| Formula | Space group | System | Theory | Result |
|---|---|---|---|---|
| Mg2Rh2B | Immm | - | r2SCAN | energy relative to competing phases -39 meV/atom |
| CdAl2Te4 | Pmm2 | temperature: 300 | Boltzmann equation in r2SCAN+rVV10 | average κ_L at 300 K (BTE, r2SCAN) 3.81 W/m-K; vdW-corrected r2SCAN phonon thermal conductivity κ_ph in the direction of poorest heat conduction at 300 K 1.79 W/m-K; lattice thermal conductivity anisotropy κ_max/κ_min at 300 K (dispersion-corrected r2SCAN) 3.3; mode-averaged phonon linewidth normalized by frequency at 300 K in r2SCAN with van der Waals corrections 1.2 %; Wigner coherence term as a fraction of the total lattice thermal conductivity at 300 K (r2SCAN, Boltzmann transport) 1.00 % |
| copper aluminum silicide (CuAlSi) | P6₃/mmc, #194 | - | r2SCAN | current spin polarisation (positive for majority spin) 0.00 %; smallest principal value of the plasma frequency tensor 9.71 eV; largest principal value of the plasma frequency tensor 9.78 eV; resistivity × mean free path (ρλ) 6.0 10⁻¹⁶ Ω m²; ρ_0λ along the optimal transport axis 5.9 10⁻¹⁶ Ω m²; worst-axis ρλ product 6.2 10⁻¹⁶ Ω m² |
| Lu₃O₄Br | Cmcm, #63 | - | HSE06 | calculated bandgap energy 5.7 eV |
| molybdenum oxide (MoO₃) | R3, #146 | temperature: 900, carriers: electrons, doping: 19 | AMSET, without screening, in r2SCAN with spin-orbit coupling | n-type Seebeck coefficient S (10¹⁹ cm⁻³, 900 K, AMSET) -598 μV K⁻¹ |
| calcium iron osmium oxide (Ca₂FeOsO₆) | P2₁/c, #14 | gap: own, wavelength: 589, thickness: 50 | r2SCAN with independent particles and r2SCANh's gap | polarization anisotropy of the absorption onset 0.04 eV; absorption coefficient at 589 nm 0.00 per μm; photovoltaic efficiency limit for an absorber thickness of 50 nm 13.3 %; IPA optical dielectric constant 6.51 |
| GeSbSe | P2221 | - | r2SCAN+D4 | magnetization M 0.0 μB per atom |
| LiVO3 | Cc | - | r2SCAN | maximum electromechanical coupling coefficient k_t² 3.3 %; maximum longitudinal piezoelectric strain coefficient 16.6 pC/N; highest longitudinal piezoelectric stress constant 0.27 C/m²; maximum effective transverse piezoelectric coefficient e31,f 0.48 C/m²; largest g_33 over all crystal orientations 297.5 mV m/N; highest thin-film figure of merit for energy harvesting (e31,f²/ε) 4.5 GPa |
| calcium magnesium sulfide (CaMgS₂) | R3̄m, #166 | temperature: 300 | HSE06 | c-axis κ_l at T = 300 K obtained by solving the BTE at the HSE06 level 9.42 W/m-K |
| sodium copper oxide (NaCuO₂) | Pmmn, #59 | - | r2SCAN+U | compression modulus 73 GPa |
| BaSb₂O₆ | P3̄1m, #162 | temperature: 300 | Boltzmann equation in r2SCAN | avg. lattice thermal conductivity (LTC) at 300 K with the r2SCAN meta-GGA 8.38 W/m-K; 300 K lattice thermal conductivity (LTC) in the lowest-κ direction from r2SCAN Boltzmann transport calculations 3.94 W/m-K; ratio of κ_L in the most conductive direction to that in the least conductive at 300 K (Boltzmann transport, r²SCAN) 2.69; average frequency-normalised phonon linewidth at 300 K (Boltzmann transport, r2SCAN) 0.90 %; Wigner coherence term as a fraction of the total lattice thermal conductivity at 300 K (r2SCAN, Boltzmann transport) 2.00 % |
| potassium praseodymium tin selenide (KPrSnSe₃) | P3m1, #156 | - | r2SCAN+rVV10 | G-modulus 23 GPa; tensile modulus 57 GPa |
| HfOSe | P213 | - | HSE06 | calculated bandgap energy 3.4 eV |
| Nb₂SiTe₄ | C2/c, #15 | NSP calculation | r2SCAN+rVV10 | cell volume per atom 26 Å³ per atom |
| Ti5Ge2Si | I4/mcm | - | r2SCAN | compression modulus 145 GPa |
| Ga2OCl4 | P-1 | - | r2SCAN+rVV10 | ρ_calc 3.01 g/cm³; energy relative to competing phases 29 meV/atom; cohesion energy 3.55 eV/atom |